Computed values

Within DFT-r2SCAN, orthorhombic Ba6MgAg5 in #65 is found to have an average interband ε₂ between 800 and 2500 nm of 8.2. Within DFT-r2SCAN, Hf3Ag2 in I4/mmm is found to have an average interband ε₂ between 800 and 2500 nm of 29. monoclinic La2Rh2In3 in #12 was studied in DFT-r2SCAN, where its average interband ε₂ between 800 and 2500 nm equals 32. hexagonal V4ZnC2S in #187 was studied in DFT-r2SCAN, where its average interband ε₂ between 800 and 2500 nm equals 40. tetragonal ZrNiAl5 in #123 was studied in DFT-r2SCAN, where its average interband ε₂ between 800 and 2500 nm equals 26. Within DFT-r2SCAN, orthorhombic La2NiIr2 in #71 is found to have an average interband ε₂ between 800 and 2500 nm of 37. tetragonal ScNi2Si2 in #129 was studied in DFT-r2SCAN, where its average interband ε₂ between 800 and 2500 nm equals 24. hexagonal Sc3PtGa3Ge2 in #189 was studied in DFT-r2SCAN, where its average interband ε₂ between 800 and 2500 nm equals 19.